DFT results

* Ca2Pt2In3Sn in Cm: DFT (r2SCAN) DOS near E<sub>F</sub> (about ±0.4 eV) 0.344 states/eV per atom
* CuAuCa<sub>2</sub>P<sub>2</sub> in P-6m2, no. 187: DFT (PBEsol) (remark: doubtful: the average over energy may be far from the value at the Fermi level itself, and can even change the other way) DOS near E<sub>F</sub> (about ±0.4 eV) 0.268 states/eV per atom
* Ba2Pd6AlB in C2/m: vdW-DF3-opt1 DOS near E<sub>F</sub> (about ±0.4 eV) 0.382 states/eV per atom
* AlZr<sub>3</sub>C<sub>2</sub> MAX phase, point defect Cr<sub>Al</sub>, sublattice concentration 1/6: r2SCAN+rVV10 DOS near E<sub>F</sub> (about ±0.4 eV) 0.325 states/eV per atom, spin polarisation in the vicinity of the Fermi level -6.80 %, total magnetization of the cell 4.718 Bohr magnetons, highest spin moment of any atom 4.203 Bohr magnetons